Task: estimate the DFT-r2SCAN result for HfV2C2 (R-3m).
Answer: density 8.73 g/cm³, cohesive energy 6.83 eV/atom and states at Fermi level 0.347 per eV per atom

Q: What does G0W0 from r2SCAN (with r2SCAN's spin-orbit coupling added) give for CsAlTe2 (I-42d)?
A: The calculated least direct gap by G0W0 with spin-orbit coupling is 3.44 eV and the calculated excess of the least direct gap over the band gap by G0W0 with spin-orbit coupling is 0.00 eV.

Q: What does HSE06 with spin-orbit coupling give for LuBiO4 (P2/c)?
A: The calculated band gap is 2.06 eV.

Task: estimate the DFT-r2SCAN result for Sc2Ni2In (Cmmm).
Answer: volume 17.4 Å³ per atom